Simulation summary

rev-vdW-DF2 run on adlayer of CoCp on Co/Si-terminated CoSi(100), simulation cell of 1.17 nm² in the surface plane finished: work function Φ at 0.9 nm⁻² = 4.33 eV, layer-averaged Bader charge of the adsorbates at a surface density of 0.9 nm⁻² = -0.20 e, work function Φ at 1.7 nm⁻² = 4.11 eV, layer-averaged Bader charge of the adsorbates at a surface density of 1.7 nm⁻² = -0.25 e, work function Φ at 2.6 nm⁻² = 4.04 eV, layer-averaged Bader charge of the adsorbates at a surface density of 2.6 nm⁻² = -0.28 e
r2SCAN run on rock salt-type Al0.67Sc0.33N:Lu (4.17% of cations), relaxed lattice parameters and positions (zero stress), one Al30Sc16Lu2N48 SQS, no configurational averaging (remark: not checked against measurements) finished: lattice constant a = 4.254 Å
HSE06 run on an O vacancy near the interface of SiO2 on GaN(1-100), 4.3 Å into the amorphous SiO2 from interface 2, at a site bonded to 2 Si (remark: one site in one model) finished: net spin moment, q = 0 = 0.00 μB, minimum silicon–silicon separation across the vacancy in the 0 charge state = 2.41 Å
r2SCAN+rVV10 run on 4H-SiC(0001), with one H on each top Si atom, after adsorbing 2.0 H per nm², removal of one surface atom as SiH4(g), lateral cell area of 0.98 nm² (remark: not checked against measurements; a rebuilt layer, which a real surface needn't reach; an upper bound; on the hexagonally stacked one of this polytype's two terraces) finished: ΔE_rem (minimum over sites found, any ligands supplied by the surface) = 5.67 eV
r2SCAN run on wurtzite GaN with Y on 16.7% of the cation sites, (0001) film at +3% biaxial strain, one quasi-random Ga40Y8N48 cell (remark: not checked against measurements) finished: electromechanical coupling coefficient k_t² = 9.8 %
r2SCAN-D4/SMD//B3LYP-D4 run on Hf-O cleavage reaction in the wet etch of Hf silicate by aqueous OH⁻ (model cluster HfF3-OSi(OH)3), microsolvated by 3 additional H2O, c(etchant) = 1 mol/L, bond hydrolysis (remark: this method missed its lab check; rough, as its top isn't a saddle; the metal has fewer neighbors than in many solids, so may react far more easily than its film; the metal may hold too few waters; ωB97M-V's barriers on metals are below measured ones; forms with a further bridge, which can be much lower, were left out) finished: largest free energy barrier at 25 °C measured from the reactants or any preceding minimum = 50.6 kJ mol⁻¹, per-bond log10 TST rate (rate in s⁻¹) for 1 M etchant at T = 25 °C = 3.9
HSE06-D3(BJ) run on AlN(10-10), with one NH2 on each top Al and one H on each top N, band of the wag of NH2 bonded to Al (one mode per cell) at the reacting site after the step N-H* + HfCl4 → N-HfCl3* + HCl, 0.9 nm² cell (remark: the product may have lower forms; less sure, as it couples to atoms that were held) finished: wave number (harmonic) = 494 1/cm
PBE0-D3(BJ)/SMD//B3LYP-D4 with no outer waters run on aqueous conversion of [Zn(SO4)(OH)(H2O)4]⁻ (octahedral, singlet, ligand bound by 1 sulfuryl O) to [Zn(SO4)(OH)(H2O)2]⁻ (tetrahedral, singlet, ligand bound by 1 sulfuryl O), balanced by liquid water; ligand, in any protonation state: sulfate (remark: not checked against measurements) finished: standard Gibbs energy change (ΔG°, 25 °C) = -23.5 kJ mol⁻¹
r2SCAN + a Boltzmann size-effect model run on YCo2B2 (I4/mmm), (001) top surface, current along [100], single crystal with fully diffuse surfaces (remark: not checked against measurements; its bulk resistivity comes from a calculation that missed its lab check) finished: resistivity at 295 K for a film thickness of 5 nm = 36.3 μΩ cm, resistivity at 295 K for a film thickness of 10 nm = 26.0 μΩ cm, resistivity at 295 K for a film thickness of 20 nm = 20.1 μΩ cm
scalar-relativistic ωB97M-V run on calcium–rhenium neutral-atom pair in isolation, lowest potential curve found, separated-atom asymptote set to zero (remark: not checked against measurements; lacks spin-orbit coupling, which matters here) finished: pair potential V(r) at r = 1.6 Å = 9.367 eV, pair potential V(r) at r = 1.8 Å = 3.915 eV, pair potential V(r) at r = 2 Å = 1.830 eV, pair potential V(r) at r = 2.2 Å = 1.040 eV, pair potential V(r) at r = 2.4 Å = 0.805 eV
DD-PBE0 on HSE06 geometries run on bixbyite indium oxide, indium-site zinc, charge +1, spin 1, on the In site with 6 O at a mean 2.19 Å, about C2 symmetry, nucleus: In with 6 O at 2.11 to 2.25 Å, 4.36 Å from the atom with the most spin, mean of 2 alike (remark: a lower, rearranged state exists; the isotropic part lacks core polarization) finished: isotropic hyperfine coupling constant a_iso for ¹¹⁵In = -13.5 MHz, ¹¹⁵In dipolar hyperfine coupling T (A∥ = A_iso + 2T) = 0.43 MHz
r2SCAN molecular dynamics run on bare W(110), one impact of a neutral 15 eV Ar atom, incident along the normal, aimed at a point 0.1 Å from the middle of the widest gap between the top atoms, on a line that passes 1.57 Å from W at the top and 1.73 Å from W at the top, slab at 0 K, depths below the host's highest atom, negative above it (remark: one trajectory, not a mean) finished: projectile KE after 52.1 fs = 0.31 eV, projectile KE after 70.2 fs = 5.10 eV, projectile KE after 82.6 fs = 6.39 eV, projectile KE after 94.1 fs = 6.74 eV, projectile KE after 105.5 fs = 6.80 eV
transition-state theory on ωB97M-V//r2SCAN+rVV10 run on amorphous Si3N4 surface with 4.3 NH2 nm⁻² and 4.3 NH nm⁻², tetrakis(dimethylamido)hafnium adsorbed on a full inhibitor layer of benzotriazole (bound by benzotriazole + NH2* → C6H4N3* + NH3; 3.4 per nm²), supercell area 1.16 nm², p_gas = 10 Pa (remark: not checked against measurements; one patch of a glass that a learned potential made; the slab has a lower form; with estimated vibrations) finished: base-10 logarithm of the equilibrium fractional coverage of the intact adsorbate at 250 °C, without reactions = -7.9
r2SCAN run on Ga-Zn-O in the amorphous phase (Ga:Zn at. ratio 5:1), O atom (neighbours Ga at 1.87 Å (which has 4 O), Ga at 1.88 Å (4 O), Ga at 1.89 Å (4 O); 2.96 Å from the defect) at an O vacancy holding one H (charge 0; as H on metal; the missing O was bonded to 2 Ga and 1 Zn; nearest metals Ga at 1.8 Å, Zn at 2.0 Å, Ga at 2.2 Å, Ga at 2.6 Å and Ga at 2.8 Å) (remark: a learned potential made the glass; this form is never the stable one in HSE06) finished: s contribution to the local spin moment in the PAW sphere = 0.010 electrons, p component of the local spin magnetization in the PAW sphere = 0.033 electrons
r2SCAN+rVV10 run on wurtzite AlN co-doped with B (4.17% of cation sites) and Lu (4.17% of cation sites), unstressed single-domain crystal, disorder represented by a single Al44B2Lu2N48 quasirandom cell finished: frozen-ion piezoelectric constant e33 = -0.46 C/m2, internal-relaxation part of the piezoelectric stress coefficient e33 = 1.97 C/m2, clamped-ion C33 = 469 GPa
ωB97M-V//ωB97X-D3(BJ) run on gaseous Ge(hmds), name: (bis(trimethylsilyl)amido)germanium finished: ΔE_relax (cation, neutral geometry → cation geometry) = -0.42 eV, anion relaxation energy (E_relaxed − E_neutral geometry) = -0.34 eV
r2SCAN run on Σ9 (110) twist grain boundary in fcc Cu (remark: this method missed its lab check) finished: grain boundary energy per unit area = 1.054 J/m², excess volume per unit area = 0.23 Å
optB88-vdW//rev-vdW-DF2 run on the reaction Rh(cod)(Cp)* → Rh(Cp)* + cod* on Rh(111) precovered with 5.1 O per nm², 1.57 nm² cell, cod: 1,5-cyclooctadiene (remark: the same calculation in rev-vdW-DF2 missed its lab check on clean surfaces' barriers; any barrier to entering the layer is left out; DFT didn't follow the whole path) finished: saddle-point energy with respect to the gaseous reactant = -0.09 eV
LAK on r2SCAN geometries run on In-Zn-O in the amorphous phase (In:Zn at. ratio 2:1), In atom (bonded to 6 O at 2.07 to 2.56 Å), no defects, quench #2 (remark: such values missed their lab check, which had only other elements; a learned potential made the glass) finished: C_Q (e²qQ/h) of ¹¹⁵In = 275 MHz
CCSD(T) with measured sublimation enthalpies run on the reaction Ir(acac)(CO)2(g) + 1/2 BH3(g) → Ir(s) + 1/2 BH2OC(CH3)(CHC(CH3)(O))(g) + 2 CHCOH(g) + 1/2 CO2(g), acac: acetylacetonate finished: reaction enthalpy ΔH at T = 298 K = 4.18 eV
HSE06 on HSE06+D3(BJ) geometries run on single-layer MoS2 with an amorphous HfO2 overlayer, O atom (bonded to 1 O at 1.44 Å and 3 Hf at 2.29 to 2.32 Å; 1.4 Å from the defect's centre; 3.2 Å into the amorphous HfO2 from the interface) at an O dangling bond (backed by one Hf) (charge +1; 2.4 Å into the amorphous HfO2 from the interface) in a stack (remark: one small model of the interface; atoms move off their sites) finished: ground-state O partial charge from intrinsic atomic orbitals = -0.43 e
r2SCAN-D4//ωB97X-D3(BJ) run on the product complex of the gas-phase ligand exchange Al(CH3)2Cl + Si2H6 → AlH(CH3)2 + SiH3SiH2Cl, singlet (remark: not checked against measurements) finished: H(298 K) − ΣH(free reactants, 298 K) = 53.3 kJ mol⁻¹
PBEsol on r2SCAN geometries run on AlTiN2 (No. 141), silver diffusing by the vacancy mechanism, ordered-alloy cell, substitutional defect at N as a complex with a N monovacancy (remark: the same calculation in r2SCAN missed its lab check) finished: Q at fixed vacancy concentration = 2.51 eV
a collision-limit estimate on ωB97M(2)//PBE0-D3(BJ) run on gas-phase reaction ZrCl3(OPh) → ZrCl3 + OPh (remark: not checked against measurements) finished: log₁₀ of the upper-bound high-pressure-limit rate coefficient in s⁻¹ at 200 °C = -27.6, log₁₀ of the upper-bound high-pressure-limit rate coefficient in s⁻¹ at 300 °C = -19.6, log₁₀ of the upper-bound high-pressure-limit rate coefficient in s⁻¹ at 400 °C = -13.9
r2SCAN on r2SCAN+rVV10 geometries run on isolated slab with 6 metal-atom layers built from bulk P21/c Hf0.5Zr0.5O2 in the (-111) orientation, Hf and Zr in alternate planes, bare, doped with 2 N for O and 1 O vacancy per 44 Å² cell, dopants in the middle layers (remark: not checked against measurements) finished: dopant solution energy referenced to NH3 (taken up) and H2O (released) = 3.241 eV per N, magnitude of the doping-induced change in the vacuum-level step = 0.28 eV
PBEsol run on antipolar o-HfO2 (Pbca) with 3.12% of cation sites occupied by Al and 3.12% by Ta, relaxed lattice parameters and positions (zero stress), one Hf30AlTaO64 SQS, no configurational averaging (remark: not checked against measurements) finished: energy above the polar orthorhombic phase (Pca2_1) = -12.2 meV per formula unit
transition-state theory on ωB97M-V//r2SCAN+rVV10 run on a-HfO2 with a surface OH coverage of 6.7 per nm², reaction O-H* + Hf(NEtMe)4 → O-Hf(NEtMe)3* + HNEtMe (Hf(NEtMe)4 = tetrakis(ethylmethylamido)hafnium) at a full inhibitor layer of (dimethylamino)trimethylsilane (bound by SiMe3(NMe2) + H* → SiC3H9* + C2H7N; 2.5 per nm²), supercell area 1.19 nm², p_gas = 10 Pa (remark: not checked against measurements; a surface atom is drawn up, over an unknown barrier; from a constrained structure, not a true saddle; one patch of a glass that a learned potential made; other bonds change too; the top may be a constrained point on the way into the layer; with estimated vibrations) finished: common logarithm of the net per-site reaction rate in s⁻¹ at 150 °C, competition from other reactions ignored = -14.3, common logarithm of the net per-site reaction rate in s⁻¹ at 250 °C, competition from other reactions ignored = -12.9, common logarithm of the net per-site reaction rate in s⁻¹ at 350 °C, competition from other reactions ignored = -12.0
PBE0-D3(BJ)/SMD//B3LYP-D4 run on the aqueous cleavage of the Si-Si bond of Si(SiH3)(OH)2-SiH3 (a cluster model of silicon) by HF with H3O⁺, 3 further explicit waters, etchant at 1 mol/L, its parts already together, associative path (remark: this method missed its lab check) finished: relative Gibbs energy of the pre-reactive complex (25 °C, separated reactants as zero) = 17.9 kJ mol⁻¹, G(TS1) − G(separated reactants) for Si–F bond formation with H transfer at 25 °C = 81.5 kJ mol⁻¹, free energy of the adduct intermediate relative to the isolated reactants at 25 °C = 66.1 kJ mol⁻¹, TS2 free energy relative to the sum of the isolated reactants (Si-Si breaking, transfer of 2 H, T = 25 °C) = 95.4 kJ mol⁻¹, ΔGPC relative to isolated reactants (T = 25 °C) = -85.0 kJ mol⁻¹
r2SCAN on r2SCAN+rVV10 geometries run on bare Si(100) slab with p(2×2) dimer buckling, Cl atom (bonded to Si, and to Si of the surface) of intact adsorbed Si2Cl6, surface coverage 0.85 nm⁻² (remark: at best metastable, as a reacted form is lower) finished: Cl Bader charge (ground state) = -0.74 e, Bader charge of Cl with the core hole (hole charge included) = -0.09 e, screening electrons gained by the adsorbate with the core hole (Bader count, which overstates charge transfer) = 0.23
HSE06 on r2SCAN geometries run on amorphous multicomponent oxide with In, Ga and Zn cations in a mole ratio of 5:1:6, O atom (bonded to 1 In, 1 Ga and 2 Zn; 2.85 Å from the defect) at interstitial H (charge +1; as a hydroxyl; nearest metals Zn at 2.6 Å, Ga at 2.7 Å, Zn at 2.8 Å, Zn at 2.8 Å and In at 2.9 Å) (remark: such values missed their lab check; a learned potential made the glass) finished: nuclear quadrupole coupling constant C_Q of ¹⁷O = 2.33 MHz
PBEsol + Landauer transport run on hcp Ru(0001) / 2 atomic planes of bcc Ta(110) / hcp Ru(0001) junction, bottom/middle/top, surface cell ratio 11:9:11, ε_max = 0.1%, in-plane rotation of close-packed rows between adjacent crystals 5° (lower interface), 5° (upper interface) (remark: the same calculation in r2SCAN missed its lab check on sharp joins of pure metals; an idealized interface) finished: specific resistance = 1.27 fΩ m², electron reflection coefficient R (mean) = 68.1 %, Landauer conductance per unit cross-sectional area = 0.5362 ×10¹⁵ S/m²
PBEsol on HSE06 geometries run on alpha-quartz silica (No. 154), oxygen-site nitrogen adjacent to a copper interstitial, charge +2, spin 1, about C1 symmetry, nucleus: Cu with 1 N at 1.85 Å and 2 O at 1.91 to 2.21 Å, part of the defect, 1.85 Å from the atom with the most spin (remark: transition-metal guests' couplings missed their lab check; much of the isotropic part may be the PAW potential's error; the orbital term is left out, and may be large) finished: Fermi contact contribution to the ⁶³Cu hyperfine coupling = 371 MHz